| crystal | case | functional | remark | result |
|---|---|---|---|---|
| aqueous oxidation of the Si-Si bond of SiH(OSiH3)(SiH3)-SiH3 (a cluster model of silicon's native oxide) by H2O2 | stepwise oxidative pathway, 1 M etchant, 3 added explicit waters | PBE0-D3(BJ)/SMD//B3LYP-D4 | this method missed its lab check; in ωB97M-V/SMD it lies below a neighboring minimum, so is no barrier from that side | ΔG(separated reactants → TS1) for Si-O formation with 2 H transfers at 25 °C 69.6 kJ/mol |
| aqueous-phase oxidation of Si(OH)3-SiH2OH (a model cluster for silicon) by HO2⁻ at the Si-Si bond | stepwise oxidative pathway, 1 M etchant, 3 added explicit waters | ωB97M-V/SMD//B3LYP-D4 | this method missed its lab check; no saddle was found, so a constrained structure stands in for it | relative Gibbs energy of TS1 (Si-O formation, 25 °C, separated reactants taken as zero) 12.8 kJ/mol |
| the aqueous cleavage of the Si-Ge bond of SiH(GeH3)F-GeH3 (a cluster model of SiGe) by HF2⁻ | 3 further explicit waters, etchant at 1 mol/L, associative path | r2SCAN-D4/SMD//B3LYP-D4 | this method missed its lab check; no saddle was found, so a constrained structure stands in for it | relative Gibbs energy of TS1 (Si-F formation, 25 °C, separated reactants taken as zero) 33.9 kJ/mol; free energy of the second transition state (Si–Ge bond breaking) relative to the isolated reactants at 25 °C 48.3 kJ/mol |
| oxidative reaction between the HO2⁻ ion and the Ge–H bond of GeH(SiH3)F–H (model cluster for SiGe) in aqueous medium | stepwise oxidative pathway, 1 M etchant, 3 added explicit waters | LC-ωPBE-D3(BJ)/SMD//B3LYP-D4 | this method missed its lab check; no saddle was found, so a constrained structure stands in for it | relative Gibbs energy of TS1 (Ge-O formation, 25 °C, separated reactants taken as zero) 17.1 kJ/mol |